Simulation summary

According to DFT (PBE), the strontium magnesium nitride SrMg2N2 in P-3m1 ((0001) biaxial strain, ε = -2.4%) has a lowest optical phonon frequency at Γ (imaginary shown as negative) of 131.8 cm⁻¹, an ε∞ (isotropic average) of 6.135 and a long-wavelength refractive index n∞ averaged over polarisation directions of 2.477.

According to SevenNet-0+D3(BJ) (machine-learned potential), ordered GaTe0.5Se0.5 in R3m ((0001) biaxial strain, ε = +2%) has a lowest optical phonon frequency at Γ (imaginary shown as negative) of 32.43 cm⁻¹.

At the PBE+D3(BJ) level, ordered AlSe0.5S0.5 in P-6m2 ((0001) biaxial strain, ε = +0.8%) shows a lowest optical phonon frequency at Γ (imaginary shown as negative) of 24.65 cm⁻¹ and an ε∞ (isotropic average) of 6.304.

According to PET-OMat-S (machine-learned potential), a two-dimensional structure of tin telluride SnTe has a lowest optical phonon frequency at Γ (imaginary shown as negative) of 12.37 cm⁻¹.

According to rev-vdW-DF2, 2H-WSe2 has a lowest optical phonon frequency at Γ (imaginary shown as negative) of 13.31 cm⁻¹.

At the rigid-ion Morse (force field) level, rutile SnO2 (+1.5% axial strain in the [100] direction) shows a lowest optical phonon frequency at Γ (imaginary shown as negative) of 171.3 cm⁻¹.

According to SevenNet-0+D3(BJ) (machine-learned potential), SrMgHfZrO6 in Pmm2 has a lowest optical phonon frequency at Γ (imaginary shown as negative) of -27.69 cm⁻¹.

At the PET-OMat-S (machine-learned potential) level, Ga3PAs2 in Imm2 shows a lowest optical phonon frequency at Γ (imaginary shown as negative) of 74.93 cm⁻¹.

According to PET-OMAD-S (machine-learned potential), CdZn3Se2Te2 in Pm has a lowest optical phonon frequency at Γ (imaginary shown as negative) of 37.57 cm⁻¹.

At the SevenNet-0 (machine-learned potential) level, ordered Ge0.375Si0.625 in Amm2 ((100) biaxial strain, ε = +2%) shows a lowest optical phonon frequency at Γ (imaginary shown as negative) of 96.50 cm⁻¹.

According to MACE-MPA-0 (machine-learned potential), intermetallic Fe2Pt3Ni3 in P4mm has a lowest optical phonon frequency at Γ (imaginary shown as negative) of 95.50 cm⁻¹.

According to PBE+D3(BJ), rhombohedral MoS2 ((0001) biaxial strain, ε = -1.5%) has a lowest optical phonon frequency at Γ (imaginary shown as negative) of 289.6 cm⁻¹.

According to DFT (PBE), Mg2PbSbBr3 in P4/mmm has a lowest optical phonon frequency at Γ (imaginary shown as negative) of -70.52 cm⁻¹.

At the SevenNet-l3i5 (machine-learned potential) level, TaW5 in Cmmm shows a lowest optical phonon frequency at Γ (imaginary shown as negative) of 86.93 cm⁻¹.

According to EAM (force field), intermetallic Co2Cu in I4/mcm has a lowest optical phonon frequency at Γ (imaginary shown as negative) of -70.55 cm⁻¹.

At the MACE-MPA-0+D3(BJ) (machine-learned potential) level, PbGe2SiO8 in Cmmm shows a lowest optical phonon frequency at Γ (imaginary shown as negative) of 97.48 cm⁻¹.